| Formula | Symmetry | Case | Method | Remark | Result |
|---|---|---|---|---|---|
| 4H-silicon carbide | - | complex of a S-for-C substitution and the F interstitial (S_C–Fᵢ), 4H polytype, charge +1, Cs symmetry, local vibrational mode: the only one found about its light atoms, mostly of atoms other than the defect's F, in a phonon gap | RPBE at r²SCAN's lattice | its lab check passed, but had no case like this; further local modes may be missing | harmonic wavenumber 705 cm-1 |
| Mo₃Al | Pm-3n, cubic | Re impurity, rich limits from the elemental reference phases or the onset of spontaneous vacancy formation, neglecting secondary compound phases | r²SCAN | this method missed its lab check; this route is in doubt | equilibrium Ea for Mo-vacancy-assisted diffusion from the ground-state site, Mo-rich 6.77 eV; equilibrium activation energy Q for diffusion via Mo vacancies in the Al-rich limit, measured from its lowest-energy site 6.43 eV |
| solid Pb(C14H23)2 (C14H23 has SMILES CC(C)c1cc(C(C)C)c(C(C)C)[cH-]1) | - | crystalline molecular solid, P-1 symmetry, primitive-cell Z = 1 | rev-vdW-DF2 | this method missed its lab check on differences between like compounds; probably too high, as the crystal has no thermal expansion or disorder; a very soft mode may overstate the entropy and pressure | subl. entropy (298 K, 1 bar) 297 J/(mol K) |
| pre-reactive complex for gas-phase ligand exchange between In(CH₃)F₂ and Al(CH₃)₃ to form In(CH₃)₂F and Al(CH₃)₂F | - | singlet state | PW6B95-D3(BJ)//ωB97X-D3(BJ) | not checked against measurements | enthalpy relative to the separated reactants at 298 K -27.5 kJ/mol |
| oxygen vacancy near the a-ZrO₂/a-Al₂O₃ interface | - | distance to interface 1 = 2.0 Å, in a-ZrO₂, Zr coordination number 3 | r²SCAN | one site in one model; a metastable level in HSE06; the glass itself may hold the carrier; a nearby site is lower; a lower state of another sort isn't counted; the same calculation in HSE06 missed its lab check | thermodynamic transition level ε(+1/0) relative to the valence band maximum of amorphous ZrO₂ 3.51 eV |
| α-cristobalite SiO2(101) with 4.9 single silanols per nm² | - | C atom (in C4H12NO3Si; bonded to 3 H and C; C-C 1.52 Å) of the adsorbed product of the step O-SiH2(NEt2)* + O3 → O-SiH2(NEtCHMe-OOOH)* (earlier: SiH2(NEt2)2 binds at O-H and loses NEt2 as HNEt2), coverage 0.61 per nm² | r²SCAN ΔSCF on r²SCAN+rVV10 geometries | its lab check passed, but had no case like this; the product may have lower forms | C 1s BE (vs. E_vac of the adsorbate-free surface, one-point calibration to experiment) 290.08 eV |
| amorphous Ga-Zn-O with Ga:Zn = 1:2 | - | O atom (bonded to 1 Ga and 2 Zn; 3.82 Å from the defect) at an O vacancy with one H 4.0 Å away (charge -1; as H on metal; the missing O was bonded to 1 Ga and 2 Zn; the metals nearest to the vacant site are Zn at 1.4 Å, Zn at 1.7 Å, Ga at 2.1 Å, Ga at 3.1 Å and Zn at 3.2 Å) | LAK on r²SCAN geometries | such values missed their lab check; a learned potential made the glass; metals trap two of the electrons, and in HSE06 such forms are almost never as stable as charge +1 | ¹⁷O quadrupole coupling C_Q (eQV_zz/h) 4.15 MHz |
| monoclinic ZrO2 | P21/c | Sc on Zr's site next to a vacancy of O, charge +1, on the O site with 3 Zr at 2.05 to 2.16 Å | r²SCAN | - | Bader charge of one O atom 2.0 Å from the defect center -1.31 e; Bader charge of one O atom 2.1 Å from the defect center -1.31 e; Bader charge of one O atom 2.3 Å from the defect center -1.36 e; Bader charge of one O atom 2.4 Å from the defect center -1.35 e; Bader charge of one Zr atom 2.8 Å from the defect center 2.62 e; Bader charge of one O atom 2.9 Å from the defect center -1.32 e |